{"formula": "In3P2As", "sg": "Pmm2", "case": "+2% biaxial strain in the (001) plane", "xc": "DFT-PBEsol", "E_strain [meV atom⁻¹]": 5.258, "average in-plane normal stress (+ tensile, − compressive) [GPa]": 1.557}
{"formula": "LiAgP2S6", "sg": "C2, no. 5", "case": "(010)-plane biaxial strain: -1%", "xc": "DFT-PBEsol", "E_strain [meV atom⁻¹]": 0.699, "average in-plane normal stress (+ tensile, − compressive) [GPa]": -0.464}
{"formula": "Bi3SbTe6", "sg": "Cm, no. 8", "case": "(100) biaxial strain, ε_∥ = +2%, ε_⊥ = 0", "xc": "GFN1-xTB (tight binding)", "E_strain [meV atom⁻¹]": 7.152, "average in-plane normal stress (+ tensile, − compressive) [GPa]": 1.758}
{"formula": "CaCdMo2O8", "sg": "I-4, no. 82", "case": "(100)-plane biaxial strain: +0.5%", "xc": "SevenNet-l3i5 (machine-learned potential)", "E_strain [meV atom⁻¹]": 0.243, "average in-plane normal stress (+ tensile, − compressive) [GPa]": 0.579}
{"formula": "SnSi5Ge6", "sg": "P-4m2, no. 115", "case": "[110], [001] shear strain component = +3.38%", "xc": "PET-OMAD-S (machine-learned potential)", "E_strain [meV atom⁻¹]": 3.601, "τ [GPa]": 1.575}
{"formula": "Al3NPAs", "sg": "P3m1", "case": "+1.5% uniaxial strain along [0001], other dimensions held", "xc": "DFT-PBE", "E_strain [meV atom⁻¹]": 2.441, "axial stress under uniaxial loading (tensile positive) [GPa]": 2.989}
{"formula": "Pb2GeSe3", "sg": "P-3m1, no. 164", "case": "(10-10)-plane biaxial strain: +0.5%", "xc": "DFT-PBE", "E_strain [meV atom⁻¹]": 0.392, "average in-plane normal stress (+ tensile, − compressive) [GPa]": 0.451}
{"formula": "ordered MoS0.5Se1.5", "sg": "P-3m1, no. 164", "case": "(0001) biaxial strain, ε_∥ = +1.6%, ε_⊥ = 0", "xc": "PBE+D3(BJ)", "E_strain [meV atom⁻¹]": 6.706, "average in-plane normal stress (+ tensile, − compressive) [GPa]": 3.594}
{"formula": "WTiO4", "sg": "Cmmm, no. 65", "case": "(100)-plane biaxial strain: -4.5%", "xc": "SevenNet-0 (machine-learned potential)", "remark": "doubtful: it relaxed to a cell whose proportions differ from the given one's by over 8%", "E_strain [meV atom⁻¹]": 73.48, "average in-plane normal stress (+ tensile, − compressive) [GPa]": -25.74}
{"formula": "Ca4SnPbO8", "sg": "P2/m", "case": "-3% biaxial strain in the (100) plane", "xc": "DFT-PBE", "E_strain [meV atom⁻¹]": 19.47, "average in-plane normal stress (+ tensile, − compressive) [GPa]": -7.529}
{"formula": "cubic BaTiO3", "case": "-3.6% uniaxial deformation along [110]", "xc": "DFT-PBEsol", "E_strain [meV atom⁻¹]": 15.89, "axial stress under uniaxial loading (tensile positive) [GPa]": -11.52}
{"formula": "wurtzite GaN", "sg": "P63mc", "case": "+3.6% biaxial strain in the (0001) plane", "xc": "SevenNet-0 (machine-learned potential)", "E_strain [meV atom⁻¹]": 33.45, "average in-plane normal stress (+ tensile, − compressive) [GPa]": 11.96}
{"formula": "YSc4InN6", "sg": "Amm2, no. 38", "case": "(001)-plane biaxial strain: +2.4%", "xc": "DFT-PBEsol", "E_strain [meV atom⁻¹]": 9.109, "average in-plane normal stress (+ tensile, − compressive) [GPa]": 4.389}
{"formula": "Zr2CoNiIn", "sg": "Cmmm", "case": "-0.75% biaxial strain in the (001) plane", "xc": "PET-OMat-S (machine-learned potential)", "E_strain [meV atom⁻¹]": 0.983, "average in-plane normal stress (+ tensile, − compressive) [GPa]": -1.266}
{"formula": "Hf2NbTi3C6", "sg": "C2/m, no. 12", "case": "(001)-plane biaxial strain: -1.2%", "xc": "MACE-MPA-0 (machine-learned potential)", "E_strain [meV atom⁻¹]": 6.393, "average in-plane normal stress (+ tensile, − compressive) [GPa]": -7.775}
{"formula": "PtPI", "case": "sheet, +1% biaxial strain in its plane", "xc": "PET-MAD-S 1.6 (machine-learned potential)", "E_strain [meV atom⁻¹]": 1.991, "avg. in-plane σ_2D (tension > 0) [N/m]": 0.826}